{"compound": "added nitrogen atom in amorphous Mo₂C", "system": "in one cell, at the most stable site, with nearby atoms Mo 2.11, Mo 2.12, Mo 2.16, Mo 2.20, Mo 2.26, Mo 2.35 Å away, without zero-point energy", "method": "RPBE on rescaled r²SCAN geometries", "remark": "not checked against measurements; a most stable site has a host atom moved to another place, and a lower one may have been missed; a learned potential made the glass", "dissolution energy per atom from gaseous N₂ at the most stable site [eV]": -0.51}
{"compound": "added carbon atom in amorphous Ta₅₀N₃₂O₁₈", "system": "in one cell, at the most stable site, with nearby atoms Ta 2.13, Ta 2.17, Ta 2.17, Ta 2.18, Ta 2.38, Ta 2.41 Å away, without zero-point energy", "method": "RPBE on rescaled r²SCAN geometries", "remark": "not checked against measurements; a most stable site has a host atom moved to another place, and a lower one may have been missed; a learned potential made the glass", "lowest-energy-site solution energy per atom vs. diamond [eV]": -0.61}
{"compound": "an extra O atom in amorphous Ti60Ni40", "system": "in one cell, at the most stable site, with nearby atoms Ti 2.05, Ti 2.07, Ti 2.08, Ti 2.08, Ti 2.20, Ti 2.22 Å away, without zero-point energy", "method": "RPBE on rescaled r²SCAN geometries", "remark": "not checked against measurements; a learned potential made the glass", "absorption energy per atom at the most stable site relative to triplet-state O₂ gas [eV]": -4.91}
{"compound": "added helium atom in amorphous WN", "system": "in one cell, at the most stable site, with nearby atoms N 2.33, N 2.40, N 2.44, W 2.45, N 2.48, N 2.60, N 2.63, N 2.64, W 2.93, W 2.98, W 3.07, W 3.07, W 3.12 Å away, without zero-point energy", "method": "RPBE on rescaled r²SCAN geometries", "remark": "not checked against measurements; a learned potential made the glass", "solution energy at the most stable site per atom, relative to He gas [eV]": 0.76}
{"compound": "an extra F atom in amorphous Ru80P20", "system": "in one cell, at the most stable site, with nearby atoms Ru 2.06, Ru 2.11, Ru 2.51, Ru 2.61 Å away, without zero-point energy", "method": "RPBE on rescaled r²SCAN geometries", "remark": "not checked against measurements; a learned potential made the glass", "dissolution energy per atom from gaseous F₂ at the most stable site [eV]": -0.61}
{"compound": "added oxygen atom in amorphous Zr₄₁Si₁₁N₄₈", "system": "in one cell, at the most stable site, with nearby atoms Si 1.71, Zr 2.24, Zr 2.27, Zr 2.29 Å away, without zero-point energy", "method": "PBEsol on rescaled r²SCAN geometries", "remark": "not checked against measurements; the glass itself settled at a site, which makes this unsure; a most stable site has a host atom moved to another place, and a lower one may have been missed; a learned potential made the glass", "absorption energy per atom at the most stable site relative to triplet-state O₂ gas [eV]": -4.94}
{"compound": "added carbon atom in amorphous MoN", "system": "in one cell, at the most stable site, with nearby atoms Mo 2.06, Mo 2.12, Mo 2.16, Mo 2.18, Mo 2.22, Mo 2.31 Å away, without zero-point energy", "method": "r²SCAN", "remark": "not checked against measurements; a most stable site has a host atom moved to another place, and a lower one may have been missed; a learned potential made the glass", "lowest-energy-site solution energy per atom vs. diamond [eV]": 0.46}
{"compound": "an extra O atom in amorphous Ta50N32O18", "system": "in one cell, at the most stable site, with nearby atoms Ta 2.10, Ta 2.12, Ta 2.16, Ta 2.18 Å away, without zero-point energy", "method": "r²SCAN", "remark": "not checked against measurements; the glass itself settled at a site, which makes this unsure; a most stable site has a host atom moved to another place, and a lower one may have been missed; a learned potential made the glass", "absorption energy per atom at the most stable site relative to triplet-state O₂ gas [eV]": -4.50}
{"compound": "added carbon atom in amorphous WN", "system": "mean over cells, without zero-point energy", "method": "r²SCAN", "remark": "not checked against measurements; a most stable site has a host atom moved to another place, and a lower one may have been missed; a cell of the glass isn't fully settled; a learned potential made the glass", "lowest-energy-site solution energy per atom vs. diamond [eV]": 0.01}
{"compound": "added oxygen atom in amorphous Ru₅₀Ti₅₀", "system": "in one cell, at the most stable site, with nearby atoms Ti 1.99, Ti 2.04, Ti 2.06, Ti 2.07, Ru 2.15 Å away, without zero-point energy", "method": "PBEsol on rescaled r²SCAN geometries", "remark": "not checked against measurements; a learned potential made the glass", "absorption energy per atom at the most stable site relative to triplet-state O₂ gas [eV]": -4.37}
{"compound": "an extra O atom in amorphous Ni60Nb40", "system": "in one cell, at the most stable site, with nearby atoms Nb 2.07, Nb 2.07, Nb 2.10, Nb 2.27, Nb 2.45 Å away, without zero-point energy", "method": "RPBE on rescaled r²SCAN geometries", "remark": "not checked against measurements; a learned potential made the glass", "absorption energy per atom at the most stable site relative to triplet-state O₂ gas [eV]": -2.99}
{"compound": "added helium atom in amorphous W₂N", "system": "mean over cells, without zero-point energy", "method": "r²SCAN", "remark": "not checked against measurements; a cell of the glass isn't fully settled; a learned potential made the glass", "solution energy at the most stable site per atom, relative to He gas [eV]": 0.98}
{"compound": "added argon atom in amorphous WN", "system": "in one cell, at the most stable site, with nearby atoms N 2.53, N 2.57, W 2.65, N 2.73, N 2.75, W 2.82, N 2.90, W 3.25 Å away, without zero-point energy", "method": "r²SCAN", "remark": "not checked against measurements; a learned potential made the glass", "solution energy at the most stable site per atom, relative to Ar gas [eV]": 3.90}
{"compound": "added chlorine atom in amorphous TiSi", "system": "mean over cells, without zero-point energy", "method": "r²SCAN", "remark": "not checked against measurements; a site's energy may be too low, if the glass itself settled; a most stable site has a host atom moved to another place, and a lower one may have been missed; a learned potential made the glass", "dissolution energy per atom from gaseous Cl₂ at the most stable site [eV]": -0.50}
{"compound": "an extra B atom in amorphous Ti37Al27C36", "system": "in one cell, at the most stable site, with nearby atoms C 1.53, C 1.68, Ti 2.23, Ti 2.32, Ti 2.38, Ti 2.40, Ti 2.41, Ti 2.54, Ti 2.66 Å away, without zero-point energy", "method": "r²SCAN", "remark": "not checked against measurements; a most stable site has a host atom moved to another place, and a lower one may have been missed; a learned potential made the glass", "solution energy at the most stable site per atom, relative to α-rhombohedral B [eV]": -0.86}
{"compound": "added fluorine atom in amorphous Ti₄₂Si₈N₅₀", "system": "in one cell, at the most stable site, with nearby atoms Si 1.69, Ti 2.29, N 2.55 Å away, without zero-point energy", "method": "RPBE on rescaled r²SCAN geometries", "remark": "not checked against measurements; a most stable site has a host atom moved to another place, and a lower one may have been missed; a learned potential made the glass", "dissolution energy per atom from gaseous F₂ at the most stable site [eV]": -4.11}
{"compound": "added oxygen atom in amorphous VN", "system": "begun with parallel moments, in one cell, at the most stable site, with nearby atoms V 1.96, V 1.98, V 2.01, V 2.10 Å away, without zero-point energy", "method": "PBEsol", "remark": "not checked against measurements; a most stable site has a host atom moved to another place, and a lower one may have been missed; a learned potential made the glass", "absorption energy per atom at the most stable site relative to triplet-state O₂ gas [eV]": -3.34}
{"compound": "added bromine atom in amorphous W₂N", "system": "in one cell, at the most stable site, with nearby atoms W 2.47, W 2.57, W 2.72, N 2.81, W 3.11 Å away, without zero-point energy", "method": "PBEsol on rescaled r²SCAN geometries", "remark": "not checked against measurements; the glass itself settled at a site, which makes this unsure; a most stable site has a host atom moved to another place, and a lower one may have been missed; a learned potential made the glass", "dissolution energy per atom from gaseous Br₂ at the most stable site [eV]": 0.19}
{"compound": "an extra C atom in amorphous Ta75Si25", "system": "in one cell, at the most stable site, with nearby atoms Ta 2.11, Ta 2.12, Ta 2.19, Ta 2.21, Ta 2.29, Ta 2.31 Å away, without zero-point energy", "method": "PBEsol on rescaled r²SCAN geometries", "remark": "not checked against measurements; a learned potential made the glass", "lowest-energy-site solution energy per atom vs. diamond [eV]": -1.48}